Calculated properties

Formula  System  Method  Harmonic wavenumber [cm-1]
gallium nitride  complex formed by a Sc-on-Ga substitution and a Be-on-Ga substitution, charge 0, Cs symmetry, local vibrational mode: the 2nd highest of 5  DFT (r2SCAN)  788